{"formula": "amorphous As9Se91", "xc": "r2SCAN+rVV10", "remark": "a learned potential made the glass", "mean Born charge of As [e]": 1.58, "mean Born charge of Se [e]": -0.14}
{"formula": "melt-quenched amorphous Ca–Mg–Si–O (10 at.% Ca, 10 at.% Mg, 20 at.% Si and 60 at.% O)", "case": "Cu_{Mg} defect", "xc": "HSE", "remark": "this method missed its lab check; a learned potential made the glass; HSE06 spreads holes too much in silica", "site-to-site standard deviation of the vertical transition level (+1 → 0) relative to the valence band maximum [eV]": 0.22, "site-to-site standard deviation of the vertical transition level (0 → -1) relative to the valence band maximum [eV]": 0.43, "site-to-site standard deviation of the vertical transition level (-1 → 0) relative to the valence band maximum [eV]": 0.66}
{"formula": "amorphous Hf53Zr47 oxide", "xc": "r2SCAN+rVV10", "remark": "a learned potential made the glass; this method failed its lab check; its conductivities tend to be low", "κAF(100 K) [W/(m K)]": 0.431, "κAF(150 K) [W/(m K)]": 0.607, "κAF(200 K) [W/(m K)]": 0.738, "κAF(250 K) [W/(m K)]": 0.831, "κAF(400 K) [W/(m K)]": 0.978, "κAF(500 K) [W/(m K)]": 1.02}
{"formula": "amorphous MgAl2O4", "case": "Hf on Al's site", "xc": "HSE", "remark": "this method failed its lab check; a learned potential made the glass", "σ[ε(+1/0)] over sites, level referenced to the VBM [eV]": 0.37, "σ[ε(0/-1)] over sites, level referenced to the VBM [eV]": 0.37, "σ[ε(+1/-1)] over sites, level referenced to the VBM [eV]": 0.19}
{"formula": "a-Fe0.6Co0.28Zr0.06B0.06", "xc": "r²SCAN", "remark": "a learned potential made the glass", "specific heat capacity in the harmonic approximation at 100 K [J/(g K)]": 0.234, "specific heat capacity in the harmonic approximation at 150 K [J/(g K)]": 0.318, "specific heat capacity in the harmonic approximation at 200 K [J/(g K)]": 0.362, "specific heat capacity in the harmonic approximation at 250 K [J/(g K)]": 0.387, "specific heat capacity in the harmonic approximation at 300 K [J/(g K)]": 0.402, "specific heat capacity in the harmonic approximation at 400 K [J/(g K)]": 0.419}
{"formula": "melt-quenched amorphous Pb0.5Bi0.2Ba0.1Te0.2O1.3", "xc": "r2SCAN+rVV10", "remark": "a learned potential made the glass", "mean Born charge of Ba [e]": 2.85, "mean Born charge of Bi [e]": 3.54, "mean Born charge of O [e]": -2.34, "mean Born charge of Pb [e]": 2.75, "mean Born charge of Te [e]": 3.31}
{"formula": "melt-quenched amorphous Sb0.42Te0.23Se0.35", "xc": "r2SCAN+rVV10", "remark": "a learned potential made the glass", "specific heat capacity in the harmonic approximation at 100 K [J/(g K)]": 0.186, "specific heat capacity in the harmonic approximation at 150 K [J/(g K)]": 0.208, "specific heat capacity in the harmonic approximation at 200 K [J/(g K)]": 0.217, "specific heat capacity in the harmonic approximation at 250 K [J/(g K)]": 0.222, "specific heat capacity in the harmonic approximation at 300 K [J/(g K)]": 0.224, "specific heat capacity in the harmonic approximation at 400 K [J/(g K)]": 0.227}
{"formula": "amorphous Sn57Al35Zn8 oxide", "xc": "r2SCAN+rVV10", "remark": "a learned potential made the glass", "specific heat capacity in the harmonic approximation at 500 K [J/(g K)]": 0.543, "specific heat capacity in the harmonic approximation at 600 K [J/(g K)]": 0.564}
{"formula": "melt-quenched amorphous Ge0.23Te0.29Se0.48", "xc": "r2SCAN+rVV10", "remark": "a learned potential made the glass", "density ρ [g/cm^3]": 4.65}
{"formula": "melt-quenched amorphous Ge0.15Te0.1Se0.75", "xc": "r2SCAN+rVV10", "remark": "a learned potential made the glass", "specific heat capacity in the harmonic approximation at 100 K [J/(g K)]": 0.214, "specific heat capacity in the harmonic approximation at 150 K [J/(g K)]": 0.252, "specific heat capacity in the harmonic approximation at 200 K [J/(g K)]": 0.270, "specific heat capacity in the harmonic approximation at 250 K [J/(g K)]": 0.280, "specific heat capacity in the harmonic approximation at 300 K [J/(g K)]": 0.286, "specific heat capacity in the harmonic approximation at 400 K [J/(g K)]": 0.292}
{"formula": "melt-quenched amorphous Ge0.38Se0.62", "xc": "r2SCAN+rVV10", "remark": "a learned potential made the glass", "high-frequency dielectric constant": 7.42, "static relative permittivity": 12.6}
{"formula": "amorphous Al2SiO5", "case": "interstitial H, mean over sites", "xc": "r²SCAN", "remark": "the same calculation in HSE06 failed its lab check; a learned potential made the glass", "(+/0) charge transition level above the VBM [eV]": 4.12, "(0/−) charge transition level above the VBM [eV]": 1.77, "(+/−) charge transition level above the VBM [eV]": 2.94}
{"formula": "amorphous Nb55Si45 oxide", "xc": "r2SCAN with HSE06's shift", "remark": "a learned potential made the glass", "calculated band gap energy by the Tauc method [eV]": 4.461, "index of refraction at 633 nm": 1.819}
{"formula": "melt-quenched amorphous In0.5Sn0.5O1.75", "xc": "r2SCAN+rVV10", "remark": "a learned potential made the glass", "density ρ [g/cm^3]": 6.79}
{"formula": "an amorphous solid of 54.8% PbO, 18.3% Bi2O3, 9.1% Al2O3, 17.8% SiO2 by moles", "xc": "r2SCAN+rVV10", "remark": "a learned potential made the glass", "density ρ [g/cm^3]": 7.22}
{"formula": "a-Zr0.67W0.21Si0.12", "xc": "r²SCAN", "remark": "a learned potential made the glass", "specific heat capacity in the harmonic approximation at 500 K [J/(g K)]": 0.237, "specific heat capacity in the harmonic approximation at 600 K [J/(g K)]": 0.239}